Computed values

Calculations on O solute at the Σ5(310)[001] STGB in bcc Mo (1 solute atom per 0.78 nm²) with r2SCAN meta-GGA (remark: only its sign was checked against measurements) yield a Rice-Wang change in work of separation per solute atom, solute at its most stable site on either fracture surface (negative if embrittling) of -2.14 eV and a change in work of separation per unit area (solute at its most stable site on either fracture surface) of -0.44 J m-2.
Calculations on the gas-phase reaction AsH2(NCO) → AsH2 + NCO with a collision-limit estimate on PBE0-D3(BJ) (remark: not checked against measurements) yield a log10 of the upper-bound first-order rate constant (s⁻¹) in the high-pressure limit at 200 °C of -16.4, a log10 of the upper-bound first-order rate constant (s⁻¹) in the high-pressure limit at 300 °C of -10.5 and a log10 of the upper-bound first-order rate constant (s⁻¹) in the high-pressure limit at 400 °C of -6.3.
With PBE0-D4//rev-vdW-DF2, we obtain for solid Hf(C7H15N2O)4 (C7H15N2O has SMILES CCN(C)C([O-])=NC(C)C) (molecular crystal, space group P21/c, 4 formula units per primitive cell) (remark: the same calculation in rev-vdW-DF2 missed its lab check on differences between like compounds) a static sublimation energy without vibrational contributions of 150.5 kJ mol⁻¹, a subl. enthalpy (298 K, ΔE_static − 2RT approximation) of 145.5 kJ mol⁻¹ and a D4 dispersion contribution to the static sublimation energy of 166.8 kJ mol⁻¹.
With transition-state theory on ωB97M-V//r²SCAN+rVV10, we obtain for the reaction Ru(tmm)(CO)3 → Ru(tmm)(CO)2* + CO (Ru(tmm)(CO)3 = tricarbonyl(trimethylenemethane)ruthenium) at a full inhibitor layer of butanoic acid (bound by nPrCOOH + OH* → C4H7O2* + H2O; 0.7 per nm²) on methyl-functionalized amorphous SiO2 (model of SiOCH) with 2.8 Si-CH3/nm² and 1.4 OH/nm² (surface cell area 1.45 nm², p = 10 Pa) (remark: not checked against measurements; an unconfirmed saddle; one patch of a glass that a learned potential made; the slab may have a lower form; with estimated vibrations) a log10 of the net rate per site in s⁻¹ at 150 °C, for this reaction in the absence of competing ones of -13.0, a log10 of the net rate per site in s⁻¹ at 250 °C, for this reaction in the absence of competing ones of -10.6 and a log10 of the net rate per site in s⁻¹ at 350 °C, for this reaction in the absence of competing ones of -9.0.
With r²SCAN-D4//ωB97X-D3(BJ), we obtain for the gas-phase ligand exchange ScCl3 + Al(C2H5)3 → Sc(C2H5)Cl2 + Al(C2H5)2Cl (remark: not checked against measurements) a molar reaction enthalpy Δ_rH at T = 298 K of 19.1 kJ mol⁻¹.
Calculations on a C atom (in C5H7O2; bonded to O and 2 C, and to N of the surface; one of 2 alike) of reacted acetylacetone (enol) (split into C5H7O2 (on N and Si) and H (on N)) on pristine (0001) facet of β-phase Si3N4 (surface coverage 0.67 nm⁻²) with HSE06 ΔSCF on r²SCAN+rVV10 geometries (remark: its lab check passed, but had no case like this; the surface is metastable, as it has a lower form; other products may be lower) yield a BE(C 1s) relative to E_vac of the surface prior to adsorption (single-line experimental calibration) of 293.25 eV.
With ωB97M-V/SMD//B3LYP-D4, we obtain for the first transition state in the aqueous cleavage of the Si-F bond of Si(SiH3)3-F (a cluster model of silicon after a halogen's etch) by HO2⁻ (keeping its O-O bond) (3 further explicit waters, etchant at 1 mol/L, associative path; at this point: Si-O forms) a WBI(Si–F_leaving) of 0.56, a q_IAO(central Si) of 0.53 e and an IAO charge q(F) of the leaving atom of -0.61 e.
Calculations on an O atom (bonded to 3 In; 2.94 Å from the defect) at an O vacancy holding two H (charge 0; as two H on metals; the missing O was bonded to 2 In, 1 Ga and 1 Zn; nearest metals In at 2.0 Å, Ga at 2.3 Å, In at 2.5 Å, Zn at 2.5 Å and Zn at 3.4 Å) in InGaZnO4 (amorphous, low density, 4.75 g/cm³) with LAK on r²SCAN geometries (remark: such values missed their lab check; a learned potential made the glass) yield a ¹⁷O NMR quadrupolar coupling parameter C_Q of 5.04 MHz.
Calculations on the Ar_{i} defect in anatase (TiO2) with r2SCAN meta-GGA (remark: the guest may have taken a host atom's site) yield a distance between Ar and its nearest neighbor Ti in the +2 charge state of 2.40 Å.
Calculations on a Ga atom (bonded to 4 O; to 5 O without the defect; 2.31 Å from the defect) at an O vacancy (charge +2; the missing O was bonded to 2 In, 1 Ga and 1 Zn; nearest metals Zn at 2.0 Å, In at 2.2 Å, Ga at 2.3 Å, In at 2.6 Å and Zn at 3.1 Å) in amorphous multicomponent oxide with In, Ga and Zn cations in a mole ratio of 4:2:3 with LAK on r²SCAN geometries (remark: such values missed their lab check; a learned potential made the glass) yield a ⁷¹Ga quadrupolar coupling constant C_Q of -13.5 MHz.
With r²SCAN on r²SCAN+rVV10 geometries, we obtain for a C atom (in C5H13AlO; bonded to 3 H and Al; one of 2 alike) of reacted AlMe2(OiPr) (inserted into a surface Ge-Si bond) on Si0.5Ge0.5(100)-(2×1), with one H on each dimer atom (coverage 0.82 per nm²) (remark: one random arrangement of the alloy; other products may be lower) a ground-state QTAIM charge of C of -0.70 e, a Bader charge of C with the core hole (hole charge included) of -1.34 e and an extra electrons in the adsorbate's Bader volumes with the core hole relative to the ground state (overestimate of charge transfer) of 0.17.
With r2SCAN meta-GGA, we obtain for the asymmetric 54.0° grain boundary (-2 -11 8)/(-4 -1 2) (Σ63) in fcc Cu a r_max of the interstitial voids (to the nearest nucleus) of 2.04 Å.
With r2SCAN meta-GGA, we obtain for the recoil ejection of O from the surface of bare monoclinic HfO2(-111) slab (kick 25° from the outward normal at a random open azimuth to the O atom, which has 2 O-Hf bonds to the surface and is outermost, 1.31 nm² cell at 0 K) (remark: on a coarse k-mesh that may miss the band edges) a calculated E_g (slab, before recoil) of 4.60 eV.
Calculations on tetragonal (P42/nmc) ZrO2:Be with Be at a cation-site fraction of 3.12% and compensating V_O at an O-site fraction of 1.56% (epitaxially strained to the (001) plane of the polar phase at 0% biaxial strain, in its own lowest-energy orientation, single Zr31BeO63 SQS) with r²SCAN+rVV10 (remark: this method missed its lab check; the tetragonal cell is distorted, and is tetragonal only on average) yield a one third of the trace of the static dielectric tensor at fixed strain of 44.7, a strain-clamped static relative permittivity normal to the film, fourfold axis perpendicular to the film normal of 52.1, a lowest principal static dielectric constant at constant strain of 19.5, an intermediate principal value of the clamped static dielectric tensor of 48.1 and a greatest principal value of the static relative permittivity tensor at zero strain change of 66.7.
Calculations on interstitially incorporated Ti in amorphous Ti42C17N41 (initial guess: largest voids, structure relaxed, mean across sites) with r2SCAN meta-GGA (remark: not checked against measurements; a learned potential made the glass) yield an E_sol vs. bulk Ti of -2.03 eV.
Calculations on Ru (P63/mmc) ((0001)[1-100] shear test under a steady hydrostatic tensile preload of 2 GPa, otherwise free to deform, stress and strain zeroed after preloading) with RPBE yield a Cauchy shear stress at 1.4% shear strain of 2.44 GPa, a Cauchy shear stress at 3.5% shear strain of 6.01 GPa, a Cauchy shear stress at 7% shear strain of 11.3 GPa, a Cauchy shear stress at 10.5% shear strain of 14.7 GPa, a Cauchy shear stress at 12.2% shear strain of 15.5 GPa and a Cauchy shear stress at 14% shear strain of 15.1 GPa.
Calculations on Ba2Cd3Bi4 (Cmce) (geometry optimized at the r²SCAN level, axis convention a < c < b) with DFT (PBEsol) (remark: without dispersion, so weakly bound layers or chains may lie too far apart) yield an a-axis ρ₀λ figure of merit in the constant-mean-free-path approximation of 19.8 ×10⁻¹⁶ Ω m², a product of bulk resistivity and electron mean free path for current along b, with constant mean free path of 100 ×10⁻¹⁶ Ω m², a resistivity–mean free path product for transport along c, constant-λ approximation of 51.4 ×10⁻¹⁶ Ω m² and a ρ×λ figure of merit (constant mean free path, from the isotropic average of the conductivity tensor) of 37.5 ×10⁻¹⁶ Ω m².
With DD-RSH-CAM, we obtain for the N_{O} defect in α-Ga2O3 (remark: this charge state isn't settled) a distance between N and its nearest neighbor O in the +5 charge state of 1.23 Å, a distance of the N atom from the lattice site, charge +5 of 1.65 Å, a distance between N and its nearest neighbor O in the +3 charge state of 1.45 Å, a distance of the N atom from the lattice site, charge +3 of 1.65 Å, a distance between N and its nearest neighbor Ga in the 0 charge state of 1.95 Å and a distance of the N atom from the lattice site, charge 0 of 0.06 Å.
With scalar-relativistic CCSD(T), we obtain for the isolated neutral As–Re diatomic system (lowest electronic state found, head-on collision, vs. center-of-mass energy) (remark: not checked against measurements) a distance of closest approach at 1000 eV of 0.671 Å.
Calculations on a Ga atom (bonded to C, and to O of the surface) of intact adsorbed GaMe on hydroxylated α-Al2O3(0001), with 15.3 bridging OH per nm² (coverage 0.73 per nm²) with PBEsol ΔSCF on r²SCAN+rVV10 geometries (remark: not checked against measurements) yield a core-level Ga 2p3/2 binding-energy shift (relative to Ga bonded to C in gaseous GaMe) of -2.81 eV.
Calculations on an O vacancy near the interface of Al2O3 on Ge(001) (3.5 Å into the amorphous Al2O3 from interface 1, the upper (001) face of Ge against Al2O3, at a site bonded to 3 Al, Fermi level at the VBM of Ge, against O2 molecules) with HISS (remark: one site in one model; includes a wider rearrangement of the stack; not converged with the cell's size; a lower structure may be missing; not checked against measurements) yield a formation energy (q = +2) of 3.08 eV.
Calculations on a Ga atom (neighbours O at 1.78, 1.79 and 1.89 Å; nearest metal Zn at 2.73 Å; 1.83 Å from the defect) at an O vacancy holding one H (charge 0; as H on metal; the missing O was bonded to 1 In and 2 Ga; nearest metals In at 1.5 Å, Ga at 1.8 Å, Zn at 2.3 Å, Ga at 2.8 Å and Zn at 3.7 Å) in amorphous In-Ga-Zn oxide (In:Ga:Zn = 1:2:1) with r2SCAN meta-GGA (remark: not checked against measurements; a learned potential made the glass; this method's Ga and In couplings were 30 to 70% too small in two measured radicals; the isotropic part lacks core polarization; this form is never the stable one in HSE06) yield an A_iso(⁶⁹Ga) of 442 MHz, a ⁶⁹Ga principal hyperfine coupling (smallest in magnitude) of 392 MHz, a ⁶⁹Ga HFC tensor principal value of intermediate magnitude of 398 MHz and a principal ⁶⁹Ga hyperfine coupling constant of largest magnitude of 535 MHz.
Calculations on C2H2(ads) on Si-terminated MoSi2(112), tetragonal phase with rev-vdW-DF2 yield a shortest interfacial C–Si bond, adsorbate C to surface Si of 1.84 Å, a shortest interfacial C–Mo bond, adsorbate C to surface Mo of 2.33 Å, a length of the longest C-H bond within the adsorbed species of 1.11 Å and an intra-adsorbate C–C bond length of 1.44 Å.
With r2SCAN meta-GGA, we obtain for S at the coincidence-site interface formed by joining Cu(111) to Ru(0001) (interfacial solute density of one atom per 0.72 nm², 13:12 surface cells in coincidence at 16.1°, ruthenium layer strained by -2.7% and -2.7%) (remark: this method missed its lab check; an idealized interface, with no sites tried inside the Ru; the conductor would break within itself first) a solute-induced change in the work of separation per solute atom in the Rice-Wang model, solute on the Cu side after fracture (negative = embrittling) of -1.62 eV and a change in work of separation per area for cleavage that leaves the solute on copper of -0.36 J m-2.
With B2GP-PLYP-D3(BJ)//ωB97X-D3(BJ), we obtain for the ionizing electron–LaCl3(OH2) collision producing LaCl3 + H2O⁺ + 2e in the gas phase (remark: not checked against measurements) a 0 K thermochemical limit for the reaction of 13.51 eV.
With ωB97X-D3(BJ), we obtain for gaseous WO2(NEtMe)2⁻ (doublet, anion of: bis(ethylmethylamido)dioxotungsten) a zero-point vibrational energy (ZPVE) of 6.154 eV.
With ωB97M-V//ωB97X-D3(BJ), we obtain for the gas-phase dissociation IrCp(CO)2⁺ → IrCp(CO)⁺ + CO (remark: not checked against measurements; far from the other functionals) a 0 K dissociation energy of 2.33 eV.
Calculations on the reaction H(g) + Cl* → HCl(g) (abstraction by a radical) at a surface Ge atom on Cl-passivated Ge(001)-(2×1) (slab model with a 2.56 nm² lateral cell) with RPBE//r²SCAN+rVV10 (remark: r2SCAN+rVV10 missed its lab check on barriers) yield a ΔE‡ (from the adsorbed state) of 0.04 eV, a relative energy of the transition state (zero = separated reactants) of 0.13 eV, a reverse barrier from the adsorbed products of 1.40 eV and an overall kinetic barrier for reaction and desorption (largest cumulative climb between any state and a later one) of 0.13 eV.
With rev-vdW-DF2, we obtain for solid Ti(C10H21N3)(C5H5)2 (C10H21N3 has SMILES CC(C)N=C([N-]C(C)C)[N-]C(C)C) (P21/c phase, molecular solid, 4 formula units in each primitive cell) (remark: this method missed its lab check on differences between like compounds; the crystal's bond lengths may be wrong, to judge by measurements; this functional's sublimation energies depend on the pseudopotentials) a static sublimation energy without vibrational contributions of 128.5 kJ mol⁻¹, a subl. enthalpy (298 K, ΔE_static − 2RT approximation) of 123.6 kJ mol⁻¹, a rigid-molecule static sublimation energy (in-crystal molecular geometry) of 131.5 kJ mol⁻¹ and an energy change on relaxing an isolated molecule from its crystal geometry of -3.0 kJ mol⁻¹.
Calculations on dicobalt hexacarbonyl tert-butylacetylene adsorbed on bare bixbyite In2O3(111) (associative (non-dissociative) adsorption at 0.56 nm⁻²) with r²SCAN+rVV10 (remark: at best metastable, as a reacted form is lower in r2SCAN+rVV10; a bond of the surface opens) yield a net QTAIM charge of the adsorbate of -0.06 e and a VL shift upon adsorption of -0.27 eV.
With DFT (PBEsol), we obtain for polar orthorhombic (Pca21) ZrO2 with La on 3.12% of the cation sites, Al on 3.12% of the cation sites and compensating vacancies on 1.56% of the O sites (stress-free, one quasi-random Zr30LaAlO63 cell, uniform polarization reversal with oxygen crossing the cation planes, through Pbcm) (remark: not checked against measurements) an energy barrier to polarisation reversal, ΔE_b of 124.0 meV per formula unit, an energy of the switched state referenced to the as-built state, dopants staying on the same sites of -0.6 meV per formula unit and a ferroelectric polarization P_s along c, half of the total reversal 2P_s of 66.9 μC/cm2.
With optB88-vdW//r²SCAN+rVV10, we obtain for tricarbonyl(1,3-cyclohexadiene)ruthenium adsorbed on a full inhibitor layer of pyridine (bound by pyridine → C5H4N* + ½ H2; 4.5 per nm²) on clean TiN(100) (1.78 nm² of surface per supercell) (remark: not checked against measurements; its electronic state is in doubt) an energy change on adsorption of the intact molecule (negative if bound) of -0.67 eV.